Simulation summary

* CGePb2 [R3m]: GGA-PBEsol formation energy from the elements 1.0 eV per atom
* monoclinic Ga2O3: GGA-PBE formation energy from the elements -1.8 eV per atom [measured: formation enthalpy -1089.1 kJ/mol (β, monoclinic)]
* O3W [Pm-3m]: r²SCAN formation energy from the elements -2.3 eV per atom [measured: formation enthalpy -843 kJ/mol (ReO3 type)]
* Y2NiCoO6 [P-6m2]: r²SCAN (remark: not the ground state; doubtful: it includes the strain energy of another functional's geometry) formation energy from the elements -2.4 eV per atom
* SrRuO3 [I4/mcm]: SevenNet-l3i5 (machine-learned potential) formation energy from the elements -1.8 eV per atom
* HfO6SnZr [P3m1]: MACE-MPA-0 (machine-learned potential) formation energy from the elements -2.9 eV per atom
* MgAl2HfO6 [I-42m]: MACE-MPA-0 (machine-learned potential) formation energy from the elements -3.0 eV per atom
* Hf2TiTe6 [P-3m1]: vdW-DF-cx formation energy from the elements -0.8 eV per atom